We ran r2SCAN+rVV10 on LiY2Te3 [Immm] and found that its R(450 nm) is 27 %, its R(550 nm) is 22 %, its R(633 nm) is 18 % and its R(650 nm) is 17 %.
We ran DFT-r2SCAN on La2ScAu3Ge4 [P-4m2] and found that its magnitude of the Sc quadrupole coupling constant is 5.28 MHz and its highest pure quadrupole resonance frequency of scandium is 1.13 MHz.